Calculated properties

gas-phase reaction Ta(NEt)(OH)3 → Ta(NEt)(OH)2 + OH by PBE0-D3(BJ) -> Ta-O bond length to the leaving ligand in the reactant 1.910 Å, total Wiberg-Mayer bond index to the leaving ligand 0.93, relaxed force constant (1/compliance constant) of the scissile bond 381 N/m, QTAIM charge of the leaving ligand in the reactant -0.63 e, electronic dissociation energy to unrelaxed fragments 542 kJ mol⁻¹
gas-phase reaction TaF(OH)4 → TaF(OH)3 + OH by PBE0-D3(BJ) -> Ta-O bond length to the leaving ligand in the reactant 1.905 Å, total Wiberg-Mayer bond index to the leaving ligand 0.96, relaxed force constant (1/compliance constant) of the scissile bond 346 N/m, QTAIM charge of the leaving ligand in the reactant -0.59 e, electronic dissociation energy to unrelaxed fragments 530 kJ mol⁻¹
the gas-phase reaction Ta(OH)2 → Ta(OH) + OH by PBE0-D3(BJ) (remark: a ground state's spin is unsure) -> Ta-O bond length to the leaving ligand in the reactant 1.864 Å, total Wiberg-Mayer bond index to the leaving ligand 1.07, relaxed force constant (1/compliance constant) of the scissile bond 469 N/m, QTAIM charge of the leaving ligand in the reactant -0.66 e, electronic dissociation energy to unrelaxed fragments 564 kJ mol⁻¹
gas-phase reaction TaCl2(OH)3 → TaCl2(OH)2 + OH by PBE0-D3(BJ) -> Ta-O bond length to the leaving ligand in the reactant 1.897 Å, total Wiberg-Mayer bond index to the leaving ligand 1.00, relaxed force constant (1/compliance constant) of the scissile bond 334 N/m, QTAIM charge of the leaving ligand in the reactant -0.57 e, electronic dissociation energy to unrelaxed fragments 515 kJ mol⁻¹
gas-phase reaction TaCl4(O2CH) → TaCl4 + O2CH by PBE0-D3(BJ) -> Ta-O bond length to the leaving ligand in the reactant 2.166 Å, total Wiberg-Mayer bond index to the leaving ligand 0.85, QTAIM charge of the leaving ligand in the reactant -0.64 e, electronic dissociation energy to unrelaxed fragments 483 kJ mol⁻¹
gas-phase reaction Ta(NtBu)(OtBu)3 → Ta(NtBu)(OtBu)2 + OtBu by PBE0-D3(BJ) -> Ta-O bond length to the leaving ligand in the reactant 1.893 Å, total Wiberg-Mayer bond index to the leaving ligand 0.94, relaxed force constant (1/compliance constant) of the scissile bond 395 N/m, QTAIM charge of the leaving ligand in the reactant -0.61 e, electronic dissociation energy to unrelaxed fragments 506 kJ mol⁻¹
gas-phase reaction TaF4(OEt) → TaF4 + OEt by PBE0-D3(BJ) -> Ta-O bond length to the leaving ligand in the reactant 1.832 Å, total Wiberg-Mayer bond index to the leaving ligand 1.13, relaxed force constant (1/compliance constant) of the scissile bond 439 N/m, QTAIM charge of the leaving ligand in the reactant -0.49 e, electronic dissociation energy to unrelaxed fragments 509 kJ mol⁻¹
gas-phase reaction TaF4(OSiMe3) → TaF4 + OSiMe3 by PBE0-D3(BJ) -> Ta-O bond length to the leaving ligand in the reactant 1.824 Å, total Wiberg-Mayer bond index to the leaving ligand 1.16, relaxed force constant (1/compliance constant) of the scissile bond 520 N/m, QTAIM charge of the leaving ligand in the reactant -0.49 e, electronic dissociation energy to unrelaxed fragments 589 kJ mol⁻¹